At the r2SCAN meta-GGA level, RhAl in Pm-3m (in tension along [110], other stresses relaxed) (remark: past the first instability in r2SCAN) shows a separation of the rhodium–aluminum neighbours most extended by the load at 10% applied tensile strain of 2.738 Å, a separation of the rhodium–aluminum neighbours most extended by the load at 12.5% applied tensile strain of 2.781 Å, a separation of the rhodium–aluminum neighbours most extended by the load at 15% applied tensile strain of 2.825 Å, a separation of the rhodium–aluminum neighbours most extended by the load at 17.5% applied tensile strain of 2.870 Å, a separation of the rhodium–aluminum neighbours most extended by the load at 20% applied tensile strain of 2.915 Å and a separation of the rhodium–aluminum neighbours most extended by the load at 22.5% applied tensile strain of 2.961 Å.